ZrSi2 (P6222, No. 180), reaction: uptake_O2 | the RPA on a reaction (on r2SCAN's orbitals, with some energies from r2SCAN+rVV10) (remark: from its rivals) | energy given off on taking up O2 by the RPA 9.26 eV per molecule